| crystal | case | method | remark | result |
|---|---|---|---|---|
| thermal ALD of Al3Ti on Al-terminated Al3Ti(110) from TiBr4, then AlH(CH3)2 | doses: 10 Pa for 2 s then 100 Pa for 10 s, with 5 s purges | a mean-field microkinetic model on optB88-vdW//rev-vdW-DF2 (worse than guessing on published processes) | this model missed its lab check; saturation is unsure, as dense layers rebuild the surface; the cycles deposit an excess of the co-reactant's metal, with solid C favoured; the co-reactant alone keeps depositing its own metal | net Al growth per cycle (100 °C) 3.5 atoms/nm²; net Ti growth per cycle (100 °C) 0.015 atoms/nm²; net Al growth per cycle (400 °C) 630000 atoms/nm²; net Ti growth per cycle (400 °C) 0.00 atoms/nm² |
| thermal ALD of CoAl on Al/Co-terminated CoAl(110) from CoCp2, then Al(N(CH3)2)3, then H2 | doses: 10 Pa for 2 s then 100 Pa for 10 s then 100 Pa for 10 s, with 5 s purges | a mean-field microkinetic model on RPBE//rev-vdW-DF2 (worse than guessing on published processes) | this model missed its lab check; the model has no sink for the precursor's carbon, so any that stays limits growth; no growth of CoAl, with solid AlN favoured; that may be false, as this functional puts deposition too far uphill; not yet steady | net Al growth per cycle (300 °C) 0.0070 atoms/nm²; net Co growth per cycle (300 °C) 0.0069 atoms/nm² |
| TiBr4/purge/Al(CH3)2Cl/purge/H2/purge thermal ALD cycle for TiAl on γ-TiAl(110) (Al-terminated) | doses: 10 Pa for 2 s then 100 Pa for 10 s then 100 Pa for 10 s, with 5 s purges | a mean-field microkinetic model on r²SCAN+rVV10//rev-vdW-DF2 (worse than guessing on published processes) | this model missed its lab check; saturation is unsure, as dense layers rebuild the surface; the slab's lower magnetic state isn't used; no growth of TiAl, with solid TiC favoured; that may be false, as this functional puts deposition too far uphill; not yet steady; the outcome rests on a by-product's vapour pressure, which is very unsure | net Al growth per cycle (200 °C) 0.096 atoms/nm²; net Ti growth per cycle (200 °C) 0.00 atoms/nm² |
| thermal ALD of IrAl on Al/Ir-terminated IrAl(110) from IrCl(CO)3, then Al(N(CH3)2)3, then H2 | doses: 10 Pa for 2 s then 100 Pa for 10 s then 100 Pa for 10 s, with 5 s purges | a mean-field microkinetic model on rev-vdW-DF2 (worse than guessing on published processes) | this model missed its lab check; growth from the precursor alone may be false; the model has no sink for the precursor's carbon, so any that stays limits growth; saturation is unsure, as dense layers rebuild the surface; by-products leave only because the model's crowding weakens their binding; unlimited, CVD-like growth from an endless supply of gas; the amount may depend on the film's assumed reach | net Al growth per cycle (300 °C) 61 atoms/nm²; net Ir growth per cycle (300 °C) 60 atoms/nm²; net Al growth per cycle (400 °C) 200 atoms/nm²; net Ir growth per cycle (400 °C) 190 atoms/nm² |
| RuAl thermal ALD (Ru3(CO)12/purge/AlH3(N(CH3)3)/purge) on Al-terminated RuAl(100) | doses: 10 Pa for 2 s then 100 Pa for 10 s, with 5 s purges | a mean-field microkinetic model on optB88-vdW//rev-vdW-DF2 (worse than guessing on published processes) | this model missed its lab check; growth from the precursor alone may be false; the model has no sink for the precursor's carbon, so any that stays limits growth; some by-products' volatility is assumed; unlimited, CVD-like growth from an endless supply of gas, off the film's composition, with solid Al2O3 favoured; the co-reactant alone keeps depositing its own metal | net Al growth per cycle (400 °C) 66000 atoms/nm²; net Ru growth per cycle (400 °C) 0.20 atoms/nm² |
| thermally activated (plasma-free) ALD of Al3Sc on Al3Sc(111) exposing both Al and Sc, half-cycles in the order ScI3, AlH(CH3)2 | doses: 10 Pa for 2 s then 100 Pa for 10 s, with 5 s purges | a mean-field microkinetic model on optB88-vdW//rev-vdW-DF2 (worse than guessing on published processes) | this model missed its lab check; saturation is unsure, as dense layers rebuild the surface; no growth of Al3Sc, with solid Al4C3 favoured; that may be false, as this functional puts deposition too far uphill; the co-reactant alone keeps depositing its own metal; not yet steady | net Al growth per cycle (100 °C) 0.73 atoms/nm²; net Sc growth per cycle (100 °C) 0.00 atoms/nm² |
| thermal ALD of CuAl2 on Al-terminated θ-CuAl2(001) from [Cu(Me-amd)]2, then Al(CH3CH(CH2)CH3)3 | doses: 10 Pa for 2 s then 100 Pa for 10 s, with 5 s purges, Me-amd: N,N'-dimethylacetamidinate | a mean-field microkinetic model on optB88-vdW//rev-vdW-DF2 (worse than guessing on published processes) | this model missed its lab check; growth from the precursor alone may be false; the precursor already loosens a ligand as it lands; the model has no sink for the precursor's carbon, so any that stays limits growth; saturation is unsure, as dense layers rebuild the surface; growth, with solid AlN favoured; the co-reactant alone keeps depositing its own metal; not yet steady | net Al growth per cycle (400 °C) 0.46 atoms/nm²; net Cu growth per cycle (400 °C) 0.19 atoms/nm² |
| thermal atomic layer deposition of NiAl on the Al/Ni-terminated NiAl(110) surface with sequential pulses of allyl(cyclopentadienyl)nickel and AlH(CH3)2 | doses: 10 Pa for 2 s then 100 Pa for 10 s, with 5 s purges | a mean-field microkinetic model on RPBE//rev-vdW-DF2 (worse than guessing on published processes) | this model missed its lab check; the model has no sink for the precursor's carbon, so any that stays limits growth; saturation is unsure, as dense layers rebuild the surface; no growth of NiAl, with solid C favoured; that may be false, as this functional puts deposition too far uphill | net Al growth per cycle (100 °C) 0.00 atoms/nm²; net Ni growth per cycle (100 °C) 0.00 atoms/nm²; net Al growth per cycle (200 °C) 0.00 atoms/nm²; net Ni growth per cycle (200 °C) 0.00 atoms/nm² |
| thermal ALD of RhAl on Al/Rh-terminated RhAl(110) from [RhCl(CO)2]2, then Al(N(CH3)2)3, then H2 | doses: 10 Pa for 2 s then 100 Pa for 10 s then 100 Pa for 10 s, with 5 s purges | a mean-field microkinetic model on rev-vdW-DF2 (worse than guessing on published processes) | this model missed its lab check; growth from the precursor alone may be false; the model has no sink for the precursor's carbon, so any that stays limits growth; self-limited growth, with solid C favoured | net Al growth per cycle (200 °C) 10 atoms/nm²; net Rh growth per cycle (200 °C) 10 atoms/nm² |
| Ta(CH3)3Cl2/AlI3/H2 thermal ALD of Al3Ta (dosed in that order) on Al-terminated Al3Ta(110) | doses: 10 Pa for 2 s then 100 Pa for 10 s then 100 Pa for 10 s, with 5 s purges | a mean-field microkinetic model on r²SCAN+rVV10//rev-vdW-DF2 (worse than guessing on published processes) | this model missed its lab check; growth from the precursor alone may be false; the model has no sink for the precursor's carbon, so any that stays limits growth; saturation is unsure, as dense layers rebuild the surface; self-limited growth, off the film's composition | net Al growth per cycle (400 °C) 0.025 atoms/nm²; net Ta growth per cycle (400 °C) 1.7 atoms/nm² |